First-principles data

Crystal; Symmetry; System; Method; Remark; Result; experimental value
MgMnZn4 intermetallic; F-43m, No. 216; -; DFT-r2SCAN; -; "theoretical density 6.23 g/cm³; E_hull (compound itself excluded from the hull) 14 meV per atom; cohesive energy Ec 1.93 eV per atom; total DOS at the Fermi energy 0.22 per eV per atom"; -
LiGaS2; Pna21; -; r²SCAN+D4; -; "theoretical density 2.96 g/cm³; E_hull (compound itself excluded from the hull) -115 meV per atom"; density 2.94 g/cm³ (calculated X-ray density)
uranium tungsten carbide UW4C4; I4/m, No. 87; -; DFT-r2SCAN; -; "largest atom-resolved magnetic moment 1.41 Bohr magnetons; magnetisation μ0M 0.17 T; absolute DOS spin polarization at EF 7 %; magnetic energy difference ΔE = E_other − EFM (lowest-energy other order) 4 meV per magnetic atom"; -
MoMnLaBaO6; R3, No. 146; double counting: following, kelvin: 600; PBEsol+DMFT at 600 K, paramagnetic; -; "paramagnetic DFT+DMFT gap 0.0 eV; maximum single-axis long-lived local moment of the paramagnetic phase from DMFT 4.8 Bohr magnetons; largest instantaneous local magnetic moment along one axis from DMFT 4.80 Bohr magnetons"; -
europium platinum germanide EuPtGe3; I4mm, No. 107; -; DFT-r2SCAN; -; ΔEf -0.69 eV per atom; -
Mn4O5; P21/m; -; DFT-r2SCAN; -; V/N 11.2 A^3/atom; -
BaAgO5N; C222_1, No. 20; -; DFT-HSE06; -; calculated lowest direct bandgap 3.21 eV; -
K3LaBi2 intermetallic; P2_1/m, No. 11; -; r²SCAN+rVV10; -; magnetic moment per atom 0.00 μB/atom; -
Lu4P2S3; Cm, No. 8; -; DFT-r2SCAN; -; bulk elastic modulus 69 GPa; -
cesium rhodium zinc germanide CsRh4Zn2Ge2; P4/mmm, No. 123; -; DFT-r2SCAN; -; "theoretical density 7.62 g/cm³; E_hull (compound itself excluded from the hull) 144 meV per atom; cohesive energy Ec 4.06 eV per atom; total DOS at the Fermi energy 0.27 per eV per atom"; -
francium bismuth chloride Fr3Bi2Cl9; R3m, No. 160; -; r²SCAN+rVV10; -; calculated energy band gap 3.62 eV; -
thallium terbium sulfide TlTbS2; R-3m, No. 166; -; DFT-HSE06; 4f levels left out; calculated lowest direct bandgap 3.18 eV; -